First-principles data

Calculations on a neutral Si vacancy in Fe6CoSi (P4/mmm) (32-atom cell) with r2SCAN+rVV10 yield a density of states within about 0.4 eV of the Fermi level of 0.492 states/eV per atom, a spin polarisation near the Fermi level of -29.72 %, a net spin moment of the cell of 69.33 μB and a largest spin moment on one atom of 2.931 μB.
With optB88-vdW, we obtain for a neutral vacant Rh site (site 1 of 3) in Y4Rh3Pd (P4/mmm) (32-atom cell) a density of states within about 0.4 eV of the Fermi level of 0.521 states/eV per atom.
With HSE06, we obtain for an AuCu2(001) slab (I4_1/amd) (17.2 Å film) (remark: doubtful: it includes the strain energy of another functional's geometry) a surface energy of 1.11 J/m².
With HSE06, we obtain for YPdAl5 (P4/mmm) a density of states within about 0.4 eV of the Fermi level of 0.255 states/eV per atom.